bare α-Al₂O₃(0001) slab, ordered monolayer of the thiol C11H24S (R-SH → RS* + H*, R = undecyl, H* on a surface anion), 2.56 molecules/nm², 1 per cell by rev-vdW-DF2 -> number of gauche bonds in the tails 1 per cell, mean number of bonds to the surface 1 per molecule, bond length from the molecule's S to the surface's Al 2.22 Å
amorphous In-Ga-Zn-O (In:Ga:Zn = 1:1:4), O atom (neighbours Zn at 1.98 Å (which has 4 O), Zn at 2.00 Å (4 O), Zn at 2.01 Å (3 O), Zn at 2.09 Å (4 O); 2.47 Å from the defect) at an O vacancy (charge +1; the missing O was bonded to 3 Zn; nearest metals Zn at 1.9 Å, Zn at 1.9 Å, Zn at 2.5 Å, Zn at 3.0 Å and Zn at 3.0 Å) by HSE06 on r²SCAN geometries (remark: a learned potential made the glass; it may ionize in a larger cell; this form is never the stable one in HSE06) -> net s spin on the atom (in its PAW sphere) 0.009 electrons, net p spin on the atom (in its PAW sphere) 0.023 electrons
fluorinated rutile SnO₂(110) slab with 9.3 surface F per nm², reaction Sn* + 4 F* + 3 SiH4(g) → Sn vacancy + SnH3F(g) + 3 SiH3F(g) at a top Sn atom (originally bonded to 5 O and 1 F), 1.29 nm² slab cell by r²SCAN+rVV10 (remark: this method missed its lab check on which materials etch; sensitive to the slab's thickness) -> overall reaction energy per atom removed 3.58 eV
gaseous RhH(CO)4⁺, doublet, cation of: tetracarbonylhydridorhodium by ωB97X-D3(BJ) -> highest Hirshfeld spin population on one carbonyl ligand 0.10
rutile TiO2 with 1 Zr for Ti in 8 formula units, (110) film clamped to the lattice of SnO2, space group P1, the ideal rutile cell's axes a ≤ b by GGA-PBEsol (remark: not checked against measurements; functionals give different space groups; for one orientation of the dopants) -> lattice constant a 4.622 Å, lattice constant b 4.624 Å, lattice constant c 3.211 Å, volume per formula unit 34.21 Å³, largest deviation of a cell angle from 90° 4.5 degrees
Mo(OH)* + H* → Mo* + H₂O* on the silicon-terminated (110) surface of Mo₅Si₃ by rev-vdW-DF2 (remark: this method puts whole depositions too far uphill) -> reaction energy (each species adsorbed separately) 1.76 eV
titanium nitride (space group Fm-3m), close-packed A-type ledge, whose riser is a square microfacet, on the (111) face (nitrogen termination), unreconstructed single-layer step, vicinal (335) surface, terrace width 9.5 Å, second most stable edge termination in PBEsol at mid-range chemical potentials, lowest-coordinated atom Ti (CN 3), deficit of 1.3 N atoms per period relative to bulk and terraces by LDA on rescaled PBEsol geometries (remark: such dipoles came out smaller than the few measured ones) -> step dipole moment per period (positive if it lowers the work function) 2.012 D
surface reaction Rh(C₂H₅)F₅_ads → RhF₅_ads + C₂H₅_ads at the Al/Rh-terminated (110) surface of RhAl by harmonic transition-state theory on optB88-vdW//rev-vdW-DF2 (remark: the same calculation in rev-vdW-DF2 missed its lab check on barriers; no saddle, as the path falls straight to the products; a reactant or product has no intact minimum; further bonds break past the saddle) -> log10 of the backward rate constant in s⁻¹ (300 °C, per site at unit coverages) -6.3